## C12H12N2O4S2 (C2/c)
r²SCAN+rVV10 results
electron effective mass me* along the b direction: 2.4 m0
electron effective mass perpendicular to the ab plane: 3.9 m0
electron effective mass along [100]: 31 m0

## Bi2 La4 P1 Se1 (P2/m)
r²SCAN+rVV10 results
formation energy per atom: -1.7 eV/atom

## Ga3 H2 V7 (Cmmm)
r2SCAN meta-GGA results
interband contribution to ε2 at 0.5 eV: 78
interband contribution to ε2 at 0.75 eV: 55
interband contribution to ε2 at 1 eV: 46
interband contribution to ε2 at 1.25 eV: 38
interband contribution to ε2 at 1.5 eV: 33
interband contribution to ε2 at 2 eV: 24

## C5H6N4O (P2_1)
r²SCAN+rVV10 results
elastic stiffness C46: 2.3 GPa

## Cu2MnS3 (Fdd2)
r2SCAN meta-GGA results
average volume per atom: 18 Å3/atom

## Co1 Ga5 Hf1 (P4/mmm)
r2SCAN meta-GGA results
ρλ along the worst axis: 30.9 ×10⁻¹⁶ Ω m²

## Cu3 Fe2 Pt4 (C2/m)
r2SCAN meta-GGA results
formation energy per atom: -0.2 eV/atom

## F1 Li2 Ni1 O4 P1 (Pnma)
r²SCAN+U results
F 2p orbital occupancy per atom: 5.8
DOS-weighted average of E − E_VBM over occupied F 2p states: -3.69 eV